When Cl at the Σ3 (112)[1-10] symmetric tilt grain boundary in fcc Ir (one solute atom per 0.72 nm²) is calculated with DFT-PBEsol (remark: the same calculation in r2SCAN missed its lab check), the segregation energy at the most stable site, relative to a substitutional site in bulk Ir (negative = favorable segregation) is -1.61 eV.